First-principles data

According to LDA, a (100) slab of Co$_{2}$NiSi$_{6}$ in I4/mmm, tetragonal (7.5 Å film) (remark: doubtful: it includes the strain energy of another functional's geometry) has a surface energy of 2.0 J/m².
At the PBEsol level, a (110) slab of FeCoB in Fmmm, orthorhombic (7.1 Å film) shows a surface energy of 3.0 J/m².
According to PBEsol, Ge3SSeTe(11-20) surface in P3m1, no. 156 (9.9-Å-thick slab) has a surface energy of 0.4 J/m².
At the SevenNet-l3i5+D3(BJ) (machine-learned potential) level, a (110) slab of AlN in F-43m, cubic (6.2 Å film) shows a surface energy of 2.7 J/m².
At the rSCAN level, a (001) slab of rocksalt NaF in Fm-3m, cubic (9.4 Å film) (remark: doubtful: it includes the strain energy of another functional's geometry) shows a surface energy of 0.4 J/m².
At the LDA level, a (010) slab of CsYAg$_{8}$ in C2/m, monoclinic (9.4 Å film) (remark: doubtful: it includes the strain energy of another functional's geometry) shows a surface energy of 0.8 J/m².
At the SevenNet-l3i5 (machine-learned potential) level, a (110) slab of Mg$_{2}$SnZnO$_{4}$ in I4mm, tetragonal (10.9 Å film) shows a surface energy of 0.0 J/m².
At the PET-OMat-S (machine-learned potential) level, the (11-20) surface of HfWN2 in P-6m2 (5.9 Å film) shows a surface energy of 1.9 J/m².
According to LDA, a (11-20) slab of Hf$_{4}$C$_{3}$N in R-3m, rhombohedral (6.6 Å film) (remark: doubtful: it includes the strain energy of another functional's geometry) has a surface energy of 3.7 J/m².
At the PET-OMAD-S (machine-learned potential) level, a (100) slab of LaCu$_{2}$Sn$_{2}$ in P4/nmm, tetragonal (6.8 Å film) shows a surface energy of 0.9 J/m².
At the LDA level, a (100) slab of Co$_{3}$Pd$_{4}$ in C2/m, monoclinic (15.7 Å film) shows a surface energy of 2.2 J/m².
According to PBEsol, a (010) slab of α-LiBO$_{2}$ (8.7 Å film) has a surface energy of 0.6 J/m².
According to PBE, a (010) slab of GaAl$_{2}$As$_{2}$P in Cm, monoclinic (6.0 Å film) has a surface energy of 0.8 J/m².
In the lab, Al2O3 (phase not stated) shows a mean surface energy of 0.9 J/m². At the SevenNet-l3i5+D3(BJ) (machine-learned potential) level, a (001) slab of θ-Al$_{2}$O$_{3}$ in C2/m, monoclinic (16.3 Å film) shows a surface energy of 1.8 J/m².
At the PBEsol level, a (11-20) slab of AuNiPdSn in P3m1, trigonal (8.0 Å film) shows a surface energy of 1.2 J/m².
In the lab, SiO2 (quartz, P3121) shows a mean surface energy of 0.78 J/m² (powder). According to PBE+D3(BJ), the (0001) surface of alpha-quartz SiO2 in P3221 (7.3 Å film) (remark: doubtful: it includes the strain energy of another functional's geometry) has a surface energy of 2.4 J/m².
At the PET-OMat-S (machine-learned potential) level, a (11-20) slab of TiTaC in P3m1, trigonal (6.1 Å film) shows a surface energy of 2.9 J/m².
At the r2SCAN+SOC level, a (100) slab of ThCu$_{2}$Si$_{2}$ in P4/nmm, tetragonal (6.1 Å film) (remark: doubtful: it includes the strain energy of another functional's geometry) shows a surface energy of 1.6 J/m².
Experimentally, ZrC (Fm-3m) has a mean surface energy of 0.9 J/m². According to PET-OMAD-S (machine-learned potential), a (110) slab of rocksalt ZrC in Fm-3m, cubic (5.0 Å film) has a surface energy of 3.6 J/m².
According to PBE, a (100) slab of NbMo in Cmmm, orthorhombic (8.1 Å film) has a surface energy of 3.0 J/m².
According to r²SCAN, a (11-20) slab of HfNbC$_{2}$ in P-6m2, hexagonal (4.8 Å film) has a surface energy of 3.5 J/m².
At the MACE-MPA-0 (machine-learned potential) level, a (10-10) slab of ordered Hf$_{0.5}$Zr$_{0.5}$C in R-3m, rhombohedral (5.7 Å film) shows a surface energy of 3.5 J/m².
According to MACE-MPA-0 (machine-learned potential), a (10-10) slab of ε-TiO (11.6 Å film) has a surface energy of 1.1 J/m².
At the PBE level, a (100) slab of TaV in Cmmm, orthorhombic (8.0 Å film) shows a surface energy of 2.4 J/m².